When CrMnSe4 (C2/m) is calculated with LDA, the DOS within ~0.2 eV of E_F is 0.414 states/eV per atom, the spin polarization ratio near the Fermi energy is 52.50 % and the largest on-site spin moment is 2.878 μ_B. We ran TASK on HfTiNbSn (P4mm) ((001) in-plane biaxial strain of -0.8%) and found that its DOS within ~0.2 eV of E_F is 0.573 states/eV per atom and its Fermi-surface average of v_F is 4.392 10⁵ m/s. When Zr6CrAs2 (P-62m) is calculated with MS2, the DOS within ~0.2 eV of E_F is 0.847 states/eV per atom. We ran HSE06 on CaCo2Sn2 (I4/mmm) and found that its DOS within ~0.2 eV of E_F is 0.255 states/eV per atom.